First-principles data

formula & symmetry & case & theory & remark & lowest optical phonon at the zone centre (negative if imaginary) [cm⁻¹] \\
\hline
Sc2AlN3 & I4/mmm & +2% uniaxial strain along [110] & r²SCAN & - & -159.2 \\
α-cristobalite SiO2 & P41212 & -1% uniaxial strain along [001] & non-SCC DFTB (tight binding) & - & 42.16 \\
Ge$_{7}$Pb & Pmm2, No. 25 & - & GGA-PBE & - & 40.55 \\
Na$_{2}$O$_{2}$Pt & Immm, No. 71 & +1.2% biaxial strain in the (001) plane & DFT-LDA & - & 139.1 \\
CdHgTe$_{2}$ & P-4m2, No. 115 & - & PW91 & - & 24.37 \\
Cu$_{2}$GaInO$_{4}$ & P-3m1, No. 164 & +1.5% uniaxial strain along [0001] & MACE-MPA-0+D3(BJ) (machine-learned potential) & - & 45.03 \\
Pb$_{3}$Se$_{4}$Zn & R-3m, No. 166 & - & GFN1-xTB (tight binding) & - & -32.81 \\
LaPt$_{2}$Ti & Fm-3m, No. 225 & - & MACE-MPA-0 (machine-learned potential) & not the ground state & -32.69 \\